First-principles data

With LAK on r2SCAN geometries, we obtain for an O atom (neighbours Ga at 1.81 Å (which has 3 O), Ga at 1.87 Å (4 O), In at 2.25 Å (5 O); 2.86 Å from the defect) at an O vacancy (charge +1; the missing O was bonded to 2 Ga and 1 Zn; nearest metals Ga at 1.8 Å, Ga at 1.8 Å, Zn at 2.7 Å, Ga at 3.5 Å and Zn at 3.5 Å) in amorphous In-Ga-Zn oxide (In:Ga:Zn = 2:3:1) (remark: not checked against measurements; a learned potential made the glass; this form is never the stable one in HSE06) a ¹⁷O isotropic hyperfine coupling constant of -25.4 MHz, a principal value of A(¹⁷O) with the smallest magnitude of -12.6 MHz, a ¹⁷O hyperfine principal value (intermediate in magnitude) of -12.8 MHz and an oxygen-17 principal hyperfine parameter A of largest magnitude of -51.0 MHz.
With RPBE, we obtain for a single copper adatom at a close-packed step of Ag(100) (remark: the same calculation in r2SCAN+rVV10 missed its lab check on metal adatoms) a step-foot adsorption energy, E_ads = E(slab+atom) − E(slab) − E(atom) of -2.348 eV.
Calculations on gaseous Mo(NtBu)(NH2)2⁺ (doublet, cation of: diamido(tert-butylimido)molybdenum) with ωB97X-D3(BJ) yield a shortest Mo–N bond length (central atom to ligand) of 1.664 Å, a largest Mo–N separation between centre and ligand of 1.909 Å, a smallest N–Mo–N bond angle of 110 degrees and a largest N–Mo–N bond angle of 134 degrees.
With HSE06 on r2SCAN+rVV10 geometries, we obtain for polar orthorhombic (Pca21) ZrO2 with Ce on 6.25% of the cation sites ((111) film under -3% biaxial strain, one quasirandom Zr30Ce2O64 supercell, lowest of the unconstrained polarization-reversal paths found, 32 f.u. reversed) a calculated electronic band gap (at the transition state) of 4.02 eV.
With LAK on r2SCAN+rVV10 geometries, we obtain for Se-site-doped 2H-WSe2 (P63/mmc) with an atomic ratio As/(Se + As) of 1% (3.2×10²⁰ cm⁻³) (bulk layered compound, periodic impurities in the neutral charge state, lattice vectors from r2SCAN+rVV10 before doping, SOC off) (remark: the same calculation in HSE06 missed its lab check; the sampled k-points may miss some valleys) an optical (conductivity) effective mass of holes of 0.864 m_e and a plasma energy Ep without background dielectric screening of 0.717 eV.
Calculations on a surface O atom (bonded to H and Si, and to Al of the adsorbate; donating an H bond to O; level with the adsorbate-free surface's top heavy atom) beside intact adsorbed AlF3 on α-cristobalite SiO2(101) with 4.9 single silanols per nm² (coverage 0.61 per nm²) with r2SCAN on r2SCAN+rVV10 geometries yield a Bader charge on O in the ground state of -1.53 e and a q_Bader(O) with the core hole (hole charge included) of -0.92 e.
Calculations on Mn on Mo's site in free-standing monolayer 2H-MoTe2 with DFT-HSE06 (remark: a hybrid suits the metal reservoir poorly; a lower bound, as the guest's own compounds aren't counted; not checked against measurements) yield an E_form (neutral, Mo-rich, α-Mn reservoir) of 1.22 eV and an E_form (neutral, Te-rich, α-Mn reservoir) of 0.22 eV.
Calculations on L12-ordered Au3Cu with RPBE (remark: not checked against measurements) yield a ballistic-limit conductance per cross-sectional area, current crossing the (001) plane of 0.708 ×10¹⁵ S/m², a ballistic-limit conductance per cross-sectional area, current crossing the (110) plane of 0.747 ×10¹⁵ S/m², a ballistic-limit conductance per cross-sectional area, current crossing the (111) plane of 0.727 ×10¹⁵ S/m² and a mean ballistic G/A, averaged over all planes of 0.728 ×10¹⁵ S/m².
Calculations on an O atom (neighbours Ga at 1.86 Å (which has 4 O), Ga at 1.93 Å (5 O), Ga at 1.99 Å (4 O); 2.18 Å from the defect) at an O vacancy holding one H (charge -1; as H on metal; the missing O was bonded to 3 Ga; nearest metals Ga at 1.9 Å, Ga at 1.9 Å, Ga at 2.3 Å, Zn at 3.2 Å and Ga at 3.3 Å) in amorphous oxide of Ga and Zn in the atomic ratio 2:1 with HSE06 on r2SCAN geometries (remark: such values missed their lab check; a learned potential made the glass; metals trap two of the electrons, and in HSE06 such forms are almost never as stable as charge +1) yield a C_Q (e²qQ/h) of ¹⁷O of 6.23 MHz and an EFG asymmetry parameter η of 0.43.
With DFT-r2SCAN, we obtain for O-site N (N(O)) in MgO (Fm-3m) (most favourable atomic arrangement for each defect charge) (remark: not checked against measurements) a (+1/0) level relative to the valence band maximum of 0.43 eV, a shift per unit pressure of the (+1/0) defect level measured from the valence band edge, ET − EV of -7 meV/GPa and a pressure coefficient of the (+1/0) transition level relative to the conduction band, as depth below the CBM of 68 meV/GPa.
Calculations on C in place of one Ru atom 4.2 Å below the Ru(0001) surface (C relaxes off the site) with r2SCAN+rVV10 on rescaled rev-vdW-DF2 geometries (remark: the same calculation in rev-vdW-DF2 missed its lab check on pure metals) yield a substitutional defect formation energy (μ_C from gaseous CH4 minus 2 H2, μ_Ru from bulk solid Ru) of 4.77 eV.
With optB88-vdW//rev-vdW-DF2, we obtain for the surface reaction Si(CH3)3(OC(CH3)(CHC(CH3)(O)))(ads) → Si(CH3)2(OC(CH3)(CHC(CH3)(O)))(ads) + CH3(ads) on Ir(111) (remark: the same calculation in rev-vdW-DF2 missed its lab check) an activation energy from the adsorbed reactant of 1.33 eV and a transition-state energy relative to the gas-phase reactant of -0.93 eV.
With HSE06 on r2SCAN geometries, we obtain for an O atom (bonded to 1 In, 1 Ga and 1 Zn at 1.83 to 2.10 Å) in a-InGaZnO4 (low density, 5.24 g/cc) (quenched sample no. 1, free of defects) (remark: such values missed their lab check; a learned potential made the glass) a C_Q (e²qQ/h) of ¹⁷O of 5.68 MHz.
With ωB97M(2)//PBE0-D3(BJ), we obtain for the gas-phase reaction VOCl3 → VOCl2 + Cl a ΔH_diss(298 K) of the bond of 349.0 kJ/mol.
With DFT (LDA), we obtain for the anatase polymorph of TiO2 (single-domain I41/amd film, (001) orientation, biaxial strain of 0%, a ≤ b along the ideal anatase axes, fixed cell at 0 K) (remark: the same calculation in r2SCAN+rVV10 missed its lab check) an effective out-of-plane k value over ±1 MV/cm of 27.4, an electric-field-induced polarisation normal to the film plane at 1 MV/cm of 2.34 μC/cm2 and a stored energy density U (E = 1 MV/cm, out of plane) of 1.17 J/cm³.
With PBE0-D3(BJ) on r2SCAN+rVV10 geometries, we obtain for one Ar atom in fluorosilicate glass (SiOF) with 7% F (modelled as Si36F8O68) (at one cell's bottleneck, in a ring of 7 Si and 7 O atoms, centred 2.01 Å from the nearest atom of the undisturbed glass, closest contact Ar to O 2.72 Å) (remark: not checked against measurements; the glass is a bond-switching model) an activation energy for permeation, from the gas phase to the top of the easiest path through the glass of 0.91 eV and a diffusion energy barrier ΔE_diff (top of the easiest pathway through the glass, with the lowest-energy site as zero) of 1.15 eV.
With r2SCAN+rVV10, we obtain for polar orthorhombic (Pca21) Hf0.5Zr0.5O2 with La on 6.25% of the cation sites and compensating vacancies on 1.56% of the O sites ((001) film at +2% biaxial strain, one quasi-random Hf15Zr15La2O63 cell) an effective coordination number around La of 6.6, an average bond length of La of 2.409 Å, an effective coordination number around Hf of 6.5, an average bond length of Hf of 2.142 Å, an effective coordination number around Zr of 6.4 and an average bond length of Zr of 2.149 Å.
Calculations on B2H6 adsorbed on bare Si(100), with buckled dimers (p(2×2)) (1.18 nm² cell) with transition-state theory on rev-vdW-DF2//r2SCAN+rVV10 (remark: this method missed its lab check on desorption) yield an Arrhenius Ea for molecular desorption at 250 °C of 0.32 eV, a log10 of the molecular desorption rate constant in s⁻¹ at 150 °C of 11.6, a log10 of the molecular desorption rate constant in s⁻¹ at 250 °C of 12.4 and a log10 of the molecular desorption rate constant in s⁻¹ at 350 °C of 12.9.
Calculations on a Zn atom (neighbours O at 1.90, 2.01, 2.02 and 2.13 Å; nearest metal Zn at 2.85 Å; 3.02 Å from the defect) at an O vacancy (charge +1; the missing O was bonded to 2 Ga and 1 Zn; nearest metals Ga at 1.6 Å, Zn at 2.0 Å, Ga at 2.9 Å, Zn at 3.0 Å and Ga at 3.4 Å) in amorphous oxide of Ga and Zn in the atomic ratio 1:5 with LAK on r2SCAN geometries (remark: a learned potential made the glass; this form is never the stable one in HSE06) yield an atomic s spin population ρs in the PAW sphere of -0.002 electrons, a np↑ − np↓ within the atomic PAW sphere of -0.002 electrons and a net spin of d character in the atom's projector augmented-wave sphere of 0.003 electrons.
Calculations on Hf-substitutional Ru in freestanding ML 1T-HfS2 with r2SCAN+rVV10 (remark: not checked against measurements) yield a formation energy when neutral (from hcp Ru and hcp Hf) of 5.27 eV.
Calculations on the gas-phase ion-pair formation e⁻ + Hf(MeCp)2Me(OMe) → Hf(MeCp)2(OMe)⁺ + CH3⁻ + e⁻ with B2GP-PLYP-D3(BJ)//ωB97X-D3(BJ) (remark: not checked against measurements) yield a minimum energy thermochemically required for the reaction at 0 K of 8.08 eV.
With rev-vdW-DF2, we obtain for the reaction [RuCl2(CO)3]2(g) + 26/3 SiH2I2(g) → Ru2Si3(s) + 13/3 SiI4(g) + 4/3 SiHCl3(g) + 6 CO(g) + 8 H2(g) (remark: this method missed its lab check, putting depositions too far uphill) a reaction energy (electronic) of -0.47 eV, a reaction free energy at 200 °C with each gas at 1 bar of -6.47 eV, a reaction free energy at 300 °C with each gas at 1 bar of -7.58 eV and a reaction free energy at 400 °C with each gas at 1 bar of -8.70 eV.
Calculations on a surface Al atom (bonded to 3 O, and to N of the adsorbate; 0.3 Å above the adsorbate-free surface's top heavy atom; one of 2 alike) beside intact adsorbed ZrCp(NMe2)3 on clean α-Al2O3(0001) (at a coverage of 0.73/nm²) with PBEsol ΔSCF on r2SCAN+rVV10 geometries (remark: its lab check passed, but had no case like this; partly dissociated, with a bond stretched by over 18%; its calibration, in a metal, may not carry over; at best metastable, as a reacted form is lower) yield an Al 2p3/2 core-level binding energy (CLBE, from the surface's pre-adsorption vacuum level, aligned to one measured peak) of 77.95 eV.
Calculations on the Σ59 (553)[1-10] symmetric tilt grain boundary in rock-salt TaC with DFT-r2SCAN yield a largest interstitial void radius, measured to the nearest nucleus of 2.14 Å.
With DFT-r2SCAN, we obtain for Zn-site Au (Au(Zn)) in sphalerite ZnSe a number of unpaired electrons (q = 0) of 1 and a number of unpaired electrons (q = -1) of 0.0.
With RPBE + transition-state theory with r2SCAN vibrations, we obtain for the Ni vacancy on Al-terminated D513 Ni2Al3(0001) (ideal bulk truncation, energetically most favorable termination) (remark: the same calculation in r2SCAN missed its lab check on pure metals' adatoms; this ideal face wouldn't be stable in equilibrium) a log10[D_defect (cm²/s)] at T = 300 °C of -16.5, a log10 of the surface diffusion coefficient for mass transport times layer thickness, δD_s in cm³/s, at 100 °C for the stoichiometric crystal of -39.0, a log10 of the surface diffusion coefficient for mass transport times layer thickness, δD_s in cm³/s, at 300 °C for the stoichiometric crystal of -28.2 and a log10 of the surface diffusion coefficient for mass transport times layer thickness, δD_s in cm³/s, at 400 °C for the stoichiometric crystal of -25.2.
Calculations on ion-pair production in the gas phase (e + SiF2Br → SiF2⁺ + Br⁻ + e) with B2GP-PLYP-D3(BJ)//ωB97X-D3(BJ) (remark: not checked against measurements) yield a minimum energy thermochemically required for the reaction at 0 K of 9.34 eV.
Calculations on the gas-phase dissociative electron attachment e⁻ + HfCl2(OiPr) → HfCl2 + OiPr⁻ with ωB97M-V//ωB97X-D3(BJ) (remark: not checked against measurements) yield a minimum energy thermochemically required for the reaction at 0 K of 3.46 eV.
With PBEsol on r2SCAN+rVV10 geometries, we obtain for a shorted capacitor of monoclinic (P21/c) Hf0.5Zr0.5O2 (001) between Si-ended CoSi2(001) electrodes (8 cation planes thick, ordered alloy, clamped to the polar phase's lattice, twofold axis a along the polar phase's long axis, fluorite-type CoSi2 strained to fit the film, abrupt single-domain model) (remark: not checked against measurements; the electrode is strained by up to 5.1%) a ΔE vs. the same capacitor with a polar film of -30 meV per formula unit and a part of the energy relative to the polar capacitor that comes from the two interfaces and the field of 0.18 J/m².
Calculations on the gas-phase ligand exchange MoH2Cp2 + Zn(C2H5)2 → MoH(C2H5)Cp2 + ZnH(C2H5) with PW6B95-D3(BJ)//ωB97X-D3(BJ) (remark: not checked against measurements) yield a ΔHr(T = 298 K) of 44.9 kJ/mol.
Calculations on a B–N defect pair (B(C)–N(C)) in 3C-SiC (F-43m) (most favourable atomic arrangement for each defect charge) with DD-r2SCAN (remark: not checked against measurements) yield a (+1/0) level relative to the valence band maximum of 0.45 eV, a shift per unit pressure of the (+1/0) defect level measured from the valence band edge, ET − EV of 2 meV/GPa and a pressure coefficient of the (+1/0) transition level relative to the conduction band, as depth below the CBM of -4 meV/GPa.
Calculations on the gas-phase reaction HfCl4 + Si(NH2)3 → HfCl3 + SiCl(NH2)3 (second reactant: a molecular model of a K centre, which is a threefold Si with an unpaired electron; surface modeled: silicon nitride) with transition-state theory with Eckart tunneling on r2SCAN-D4//ωB97X-D3(BJ) (remark: not checked against measurements; in ωB97M-V at 300 °C it's limited by collisions, so only an upper bound; the pair has a much lower bound form, so the molecule may stay on the site instead; another of the model's groups binds in the highest saddle, which may lie too low; overstated, as the saddle lies below the reactants; the pair may be trapped as a complex; strong spin-orbit coupling is left out) yield a log10 of the high-pressure-limit rate constant (cm³ molecule⁻¹ s⁻¹) at 100 °C of -11.0, a log10 of the high-pressure-limit rate constant (cm³ molecule⁻¹ s⁻¹) at 200 °C of -10.7, a log10 of the high-pressure-limit rate constant (cm³ molecule⁻¹ s⁻¹) at 300 °C of -10.6 and a log10 of the high-pressure-limit rate constant (cm³ molecule⁻¹ s⁻¹) at 400 °C of -11.0.